Calculated properties

## Al(111) surface carrying 10.9 adsorbed oxygen atoms per nm², with no termination before adsorption, removal of one surface atom as Al(g), cell area 0.83 nm²
r²SCAN+rVV10 results
remark: not checked against measurements; an upper bound
ΔE_rem (minimum over sites found, any ligands supplied by the surface): 5.65 eV

## Cu(111) surface carrying 6.1 adsorbed iodine atoms per nm², with no termination before adsorption, removal of one surface atom as CuI(g), cell area 0.66 nm²
RPBE//r²SCAN+rVV10 results
remark: not checked against measurements; an upper bound
ΔE_rem (minimum over sites found, any ligands supplied by the surface): 2.62 eV

## Si(100)-(2×1), with one H on each dimer atom, after replacing 1.7 H per nm² by Cl, removal of one surface atom as SiCl2(g), 1.18 nm² cell
HSE06//r²SCAN+rVV10 results
remark: not checked against measurements; an upper bound
ΔE_rem (minimum over sites found, any ligands supplied by the surface): 5.42 eV

## initially bare InP(110), after adsorbing 8.2 F per nm², removal of one surface atom as InF3(g), 1.47 nm² cell
HSE06//r²SCAN+rVV10 results
remark: not checked against measurements; a rebuilt layer, which a real surface needn't reach; an upper bound
ΔE_rem (minimum over sites found, any ligands supplied by the surface): 3.28 eV

## (2×1)-reconstructed Si0.5Ge0.5(100) surface with every dimer atom capped by a single H, after adsorbing 6.5 × 10¹⁴ O atoms/cm², removal of one surface atom as SiH(g), cell area 1.23 nm²
HSE06//r²SCAN+rVV10 results
remark: not checked against measurements; a rebuilt layer, which a real surface needn't reach; an upper bound; one random arrangement of the alloy
ΔE_rem (minimum over sites found, any ligands supplied by the surface): 6.42 eV

## HBr/m-ZrO2(-111) at a coverage of 1.5 HBr per nm², starting from the clean surface, removal of one surface atom as H2O(g), cell area 1.33 nm²
r²SCAN+rVV10 results
remark: not checked against measurements; an upper bound
ΔE_rem (minimum over sites found, any ligands supplied by the surface): 2.79 eV

## amorphous Al2O3 with 7.2 HF nm⁻² adsorbed on the clean surface, removal of one surface atom as AlF3(g), cell area 1.11 nm²
r²SCAN+rVV10 results
remark: not checked against measurements; a rebuilt layer, which a real surface needn't reach; an upper bound; one patch of a glass that a learned potential made
ΔE_rem (minimum over sites found, any ligands supplied by the surface): 4.51 eV

## W(110) surface carrying 4.7 adsorbed fluorine atoms per nm², with no termination before adsorption, removal of one surface atom as WF4(g), cell area 0.85 nm²
r²SCAN+rVV10 results
remark: not checked against measurements; an upper bound
ΔE_rem (minimum over sites found, any ligands supplied by the surface): 7.91 eV